{"compound": "α-AlF3(01-12) at the hexacoordinated surface site", "system": "reaction Al* + 3 F* + 3 Hdmae(g) → Al vacancy + Al(dmae)3(g) + 3 HF(g) (dmae = 2-dimethylaminoethoxide) at a top Al atom (originally bonded to 6 F), periodic surface cell, 1.92 nm² in area", "method": "ωB97M-V//r²SCAN+rVV10", "remark": "r2SCAN+rVV10 missed its lab check on which materials etch", "overall energy of reaction per atom etched [eV]": 5.22}
{"compound": "HfF4 in its bulk form", "space_group": "C2/c", "system": "etch reaction HfF4(s) + 3 Hacnac(g) → HfF(acnac)3(g) + 3 HF(g) (acnac = 4-iminopent-2-en-2-olate)", "method": "r²SCAN+rVV10", "overall energy of reaction per atom etched [eV]": 2.99}